CuPdF4 [P21/c] was studied in r²SCAN+U, where its avg. Bader charge (Cu) equals 1.42 e, its avg. Bader charge (Pd) equals 1.21 e and its avg. Bader charge (F) equals -0.66 e.

Within r²SCAN+U, triclinic Li₃FeVP₂O₁₀H₂ [P1, no. 1] is found to have an E_f of -2.26 eV per atom.

Within r²SCAN, tetragonal SnNi₅S [P4/mmm, no. 123] is found to have an imaginary dielectric function ε_2 (interband only) at 0.5 eV of 50, an imaginary dielectric function ε_2 (interband only) at 0.75 eV of 48, an imaginary dielectric function ε_2 (interband only) at 1 eV of 38, an imaginary dielectric function ε_2 (interband only) at 1.25 eV of 27, an imaginary dielectric function ε_2 (interband only) at 1.5 eV of 27 and an imaginary dielectric function ε_2 (interband only) at 2 eV of 18.

Within HSE06, double perovskite NbLa₂LiO₆ is found to have a computed band gap of 5.09 eV.